Calculations on InAgSr in Imm2 with r2SCAN yield a lowest optical phonon at the zone centre (negative if imaginary) of 53.47 cm⁻¹.

With r²SCAN+rVV10, we obtain for Sc2MnO in R3m a density of states within about 0.2 eV of the Fermi level of 0.558 states/eV per atom, a mean Fermi velocity of 2.927 10⁵ m/s, a spin polarisation near the Fermi level of -19.66 % and a largest spin moment on one atom of 3.740 μB.

Calculations on YTaGe in P4/nmm with HSE06 yield a formation energy of -0.71 eV/atom.

Calculations on LiGeP in R3m with TASK yield a hole mass (harmonic mean over directions) of 0.501 m_e.